First-principles data

MoN₂Ti (R3̄m)
functional: PBEsol
enthalpy of formation: -1.16 eV atom⁻¹

Fe₂Ge₂La₃ (Immm)
functional: PET-OMat-S (machine-learned potential)
enthalpy of formation: -0.43 eV atom⁻¹

Co₇Fe (Pmmm)
functional: SevenNet-0 (machine-learned potential)
enthalpy of formation: 0.02 eV atom⁻¹

Ir₃Pt₃W₂ (P6̄m2)
functional: MS0
remark: doubtful: it includes the strain energy of another functional's geometry
enthalpy of formation: -0.25 eV atom⁻¹

CoNiP (P4/nmm)
functional: MACE-MPA-0 (machine-learned potential)
enthalpy of formation: -0.45 eV atom⁻¹

CrMnSi₂ (P2₁)
functional: PBEsol
enthalpy of formation: -0.46 eV atom⁻¹

GePdSiTi (Pmn2₁)
functional: LDA
remark: doubtful: it includes the strain energy of another functional's geometry
enthalpy of formation: -0.50 eV atom⁻¹

GePb8C3 (P3m1)
functional: HSE06
remark: doubtful: it includes the strain energy of another functional's geometry
enthalpy of formation: 0.87 eV atom⁻¹

GaHf₄Pt (I422)
functional: HSE06
remark: doubtful: it includes the strain energy of another functional's geometry
enthalpy of formation: -0.60 eV atom⁻¹

Ga₃Ni₂Ti₃ (P6̄2m)
functional: PBEsol
enthalpy of formation: -0.53 eV atom⁻¹

Cu₃Ni₆PdSn₂ (P3̄m1)
functional: SOGGA
remark: doubtful: it includes the strain energy of another functional's geometry
enthalpy of formation: -0.12 eV atom⁻¹

O₆TeW (P2/m)
functional: SCAN
remark: doubtful: it includes the strain energy of another functional's geometry
enthalpy of formation: -1.58 eV atom⁻¹

GeIn₂Te₄ (I4̄m2)
functional: LDA
remark: doubtful: it includes the strain energy of another functional's geometry
enthalpy of formation: -0.09 eV atom⁻¹

Al₄PtRh₃ (Pmmm)
functional: r2SCAN-L
remark: doubtful: it includes the strain energy of another functional's geometry
enthalpy of formation: -1.02 eV atom⁻¹

B₂In₂P₃Sb (R3m)
functional: HSE06
remark: doubtful: it includes the strain energy of another functional's geometry
enthalpy of formation: 0.08 eV atom⁻¹

MgIn2O4 (Cmce)
functional: SevenNet-l3i5 (machine-learned potential)
enthalpy of formation: -1.75 eV atom⁻¹

Ni6InSb (P4/mmm)
functional: SCAN+rVV10
remark: doubtful: it includes the strain energy of another functional's geometry
enthalpy of formation: -0.09 eV atom⁻¹

Mo₃PtS₄Te₄ (R3m)
functional: PBEsol
enthalpy of formation: -0.52 eV atom⁻¹

MoSi₄Ti₃ (Pmmm)
functional: HSE06
remark: doubtful: it includes the strain energy of another functional's geometry
enthalpy of formation: -0.46 eV atom⁻¹

75R-CSi (R3m)
functional: optB88-vdW
remark: doubtful: it includes the strain energy of another functional's geometry
enthalpy of formation: -0.30 eV atom⁻¹
observed: CSi (β, F-43m): formation enthalpy -0.3382 eV/atom (298.15 K)

Sn₃Y₂ (Cmcm)
functional: PBEsol
enthalpy of formation: -0.57 eV atom⁻¹

Zr2SnP (P63/mmc)
functional: LDA
remark: doubtful: it includes the strain energy of another functional's geometry
enthalpy of formation: -1.08 eV atom⁻¹

Ba₃CoO₉V₂ (P3̄m1)
functional: PBEsol
enthalpy of formation: -2.57 eV atom⁻¹

HgLiPtV (F4̄3m)
functional: RPA@r2SCAN
enthalpy of formation: -0.20 eV atom⁻¹

Cl₆CoCsMn (P312)
functional: r2SCAN
remark: doubtful: it includes the strain energy of another functional's geometry
enthalpy of formation: -1.32 eV atom⁻¹

CoCuNi₂Pd₄ (P4mm)
functional: HSE06
remark: doubtful: the cell isn't fully relaxed
enthalpy of formation: -0.23 eV atom⁻¹

Hf₃Mn₄Ta (P4/mmm)
functional: MACE-MPA-0 (machine-learned potential)
enthalpy of formation: -0.21 eV atom⁻¹

B₆Ru₁₂Y (R3̄m)
functional: OFR2
remark: doubtful: it includes the strain energy of another functional's geometry
enthalpy of formation: -0.23 eV atom⁻¹

Mo₃S₇TeW (Pm)
functional: MS-B86bl
remark: doubtful: it includes the strain energy of another functional's geometry
enthalpy of formation: -0.66 eV atom⁻¹

HfNb₄Se₇Te₃ (P3m1)
functional: LDA
remark: doubtful: it includes the strain energy of another functional's geometry
enthalpy of formation: -0.80 eV atom⁻¹

Fe₃Ni₆PdPt₂ (Pmm2)
functional: HSE06
enthalpy of formation: -0.35 eV atom⁻¹

Cu₈Mo (I4/mmm)
functional: r2SCAN
enthalpy of formation: 0.17 eV atom⁻¹